formula, case, method, remark, result
gas-phase reaction of VCl4 with (CH3)3CNH2 to form V((CH3)3CNH)Cl3 by proton transfer and HCl elimination, -, transition-state theory with Eckart tunneling on PW6B95-D3(BJ)//ωB97X-D3(BJ), the same calculation in ωB97M-V missed its lab check on rates, log10(k_∞/cm³ molecule⁻¹ s⁻¹) at 100 °C -19.9; log10(k_∞/cm³ molecule⁻¹ s⁻¹) at 200 °C -18.8; log10(k_∞/cm³ molecule⁻¹ s⁻¹) at 300 °C -18.1; log10(k_∞/cm³ molecule⁻¹ s⁻¹) at 400 °C -17.6
gas-phase abstraction TaH3Cp2 + CH3 → TaH2Cp2 + CH4, -, transition-state theory with Eckart tunneling on PW6B95-D3(BJ)//ωB97X-D3(BJ), not checked against measurements; strong spin-orbit coupling is left out, log10(k_∞/cm³ molecule⁻¹ s⁻¹) at 100 °C -13.2; log10(k_∞/cm³ molecule⁻¹ s⁻¹) at 200 °C -13.1; log10(k_∞/cm³ molecule⁻¹ s⁻¹) at 300 °C -12.9; log10(k_∞/cm³ molecule⁻¹ s⁻¹) at 400 °C -12.8
gas-phase abstraction Rh(EtCp)(chd) + OH → Rh(cyclo[C(CH2CH2)CHCHCHCH])(chd) + H2O, "chd: 1,3-cyclohexadiene", transition-state theory with Eckart tunneling on r2SCAN-D4//ωB97X-D3(BJ), "not checked against measurements; overstated, as the saddle lies below the reactants", log10(k_∞/cm³ molecule⁻¹ s⁻¹) at 100 °C -9.4; log10(k_∞/cm³ molecule⁻¹ s⁻¹) at 200 °C -10.0; log10(k_∞/cm³ molecule⁻¹ s⁻¹) at 300 °C -10.5; log10(k_∞/cm³ molecule⁻¹ s⁻¹) at 400 °C -10.9
metathesis reaction SiF3CH2CH3 + Zn(C2H5)2 → SiF2(CH2CH3)2 + Zn(C2H5)F in the gas phase, -, transition-state theory with Eckart tunneling on r2SCAN-D4//ωB97X-D3(BJ), not checked against measurements, log10(k_∞/cm³ molecule⁻¹ s⁻¹) at 100 °C -29.5; log10(k_∞/cm³ molecule⁻¹ s⁻¹) at 200 °C -26.7; log10(k_∞/cm³ molecule⁻¹ s⁻¹) at 300 °C -24.8; log10(k_∞/cm³ molecule⁻¹ s⁻¹) at 400 °C -23.4
formation of Mo(OH)(SH)Cl4 from MoOCl4 and H2S via gas-phase addition, -, transition-state theory with Eckart tunneling on ωB97M-V//ωB97X-D3(BJ), not checked against measurements; may be far slower at low pressure, log10(k_∞/cm³ molecule⁻¹ s⁻¹) at 100 °C -33.2; log10(k_∞/cm³ molecule⁻¹ s⁻¹) at 200 °C -29.1; log10(k_∞/cm³ molecule⁻¹ s⁻¹) at 300 °C -26.4; log10(k_∞/cm³ molecule⁻¹ s⁻¹) at 400 °C -24.4
the gas-phase protolysis SiH(CH3)3 + CH3SH → Si(CH3)3(SCH3) + H2, -, transition-state theory with Eckart tunneling on ωB97M-V//ωB97X-D3(BJ), this method missed its lab check on rates, log10(k_∞/cm³ molecule⁻¹ s⁻¹) at 100 °C -40.3; log10(k_∞/cm³ molecule⁻¹ s⁻¹) at 200 °C -34.8; log10(k_∞/cm³ molecule⁻¹ s⁻¹) at 300 °C -31.2; log10(k_∞/cm³ molecule⁻¹ s⁻¹) at 400 °C -28.6
gas-phase ligand exchange Co(acac)2 + SiH(CH3)3 → CoH(acac) + Si(CH3)3(OC(CH3)(CHC(CH3)(O))), acac: acetylacetonate, transition-state theory with Eckart tunneling on PW6B95-D3(BJ)//ωB97X-D3(BJ), not checked against measurements, log10(k_∞/cm³ molecule⁻¹ s⁻¹) at 100 °C -27.9; log10(k_∞/cm³ molecule⁻¹ s⁻¹) at 200 °C -25.2; log10(k_∞/cm³ molecule⁻¹ s⁻¹) at 300 °C -23.5; log10(k_∞/cm³ molecule⁻¹ s⁻¹) at 400 °C -22.2
gas-phase reaction between IrH(CO)4 and atomic O yielding Ir(CO)4 and OH by abstraction, -, transition-state theory with Eckart tunneling on CCSD(T)//ωB97X-D3(BJ), "not checked against measurements; overstated, as the saddle lies below the reactants; strong spin-orbit coupling is left out; its basis overbinds saddles with such heavy atoms, so the barrier is probably too low", log10(k_∞/cm³ molecule⁻¹ s⁻¹) at 100 °C -12.4; log10(k_∞/cm³ molecule⁻¹ s⁻¹) at 200 °C -12.2; log10(k_∞/cm³ molecule⁻¹ s⁻¹) at 300 °C -12.1; log10(k_∞/cm³ molecule⁻¹ s⁻¹) at 400 °C -12.0
gas-phase reaction SiHCl3 + Si(CH3)3(N(CH3)2) → SiCl3N(CH3)2 + SiH(CH3)3, -, transition-state theory with Eckart tunneling on ωB97M-V//ωB97X-D3(BJ), not checked against measurements, log10(k_∞/cm³ molecule⁻¹ s⁻¹) at 100 °C -31.2; log10(k_∞/cm³ molecule⁻¹ s⁻¹) at 200 °C -28.1; log10(k_∞/cm³ molecule⁻¹ s⁻¹) at 300 °C -26.1; log10(k_∞/cm³ molecule⁻¹ s⁻¹) at 400 °C -24.6
gas-phase silylation NbH3Cp2 + SiH4 → NbH2(SiH3)Cp2 + H2, -, transition-state theory with Eckart tunneling on ωB97M-V//ωB97X-D3(BJ), not checked against measurements; a lower saddle may exist, log10(k_∞/cm³ molecule⁻¹ s⁻¹) at 100 °C -42.7; log10(k_∞/cm³ molecule⁻¹ s⁻¹) at 200 °C -36.6; log10(k_∞/cm³ molecule⁻¹ s⁻¹) at 300 °C -32.5; log10(k_∞/cm³ molecule⁻¹ s⁻¹) at 400 °C -29.5
gas-phase ligand exchange Ni(CH2CHCH2)Cp + SiH2I2 → NiCpI + SiH2ICH2CHCH2, -, transition-state theory with Eckart tunneling on PBE0-D3(BJ)//ωB97X-D3(BJ), "not checked against measurements; needs a change of spin, so may be far slower; another path, which needs no crossing of spins, may set the rate", "log10 k (k in cm³ molecule⁻¹ s⁻¹, 100 °C, triplet path, high-pressure limit) -23.7; log10 k (k in cm³ molecule⁻¹ s⁻¹, 200 °C, triplet path, high-pressure limit) -21.8; log10 k (k in cm³ molecule⁻¹ s⁻¹, 300 °C, triplet path, high-pressure limit) -20.5; log10 k (k in cm³ molecule⁻¹ s⁻¹, 400 °C, triplet path, high-pressure limit) -19.6"
the gas-phase abstraction Ta(N(CH3)2)5 + CH3 → Ta(CH3NCH2)(N(CH3)2)4 + CH4, -, transition-state theory with Eckart tunneling on ωB97M-V//ωB97X-D3(BJ), not checked against measurements, log10(k_∞/cm³ molecule⁻¹ s⁻¹) at 100 °C -17.3; log10(k_∞/cm³ molecule⁻¹ s⁻¹) at 200 °C -16.5; log10(k_∞/cm³ molecule⁻¹ s⁻¹) at 300 °C -15.9; log10(k_∞/cm³ molecule⁻¹ s⁻¹) at 400 °C -15.4